Simulation summary

With r²SCAN, we obtain for Ni₇Fe₂(0001) in P-31m (thickness t = 18.1 Å) a surface energy of 2.00 J/m².
Calculations on the (001) surface of MnSb2 in Pa-3 (9.7 Å film) with HSE yield a magnetic moment of 1.07 μB per atom.
Calculations on BiSO(100) in I4/mmm (thickness t = 5.9 Å) with r²SCAN yield a mean distance to the nearest neighbour of 2.165 Å, a distance between the film's outermost nuclei of 3.919 Å and a shortest distance between two atoms of 2.056 Å.
Calculations on Cu₂La(110) in I4₁/amd (thickness t = 12.7 Å) with LDA yield a work function of 3.40 eV.